First-principles data

* Ag2Ni3Sn2 [R-3m]: HISS+SOC density of states within about 0.2 eV of the Fermi energy 0.309 states/eV per atom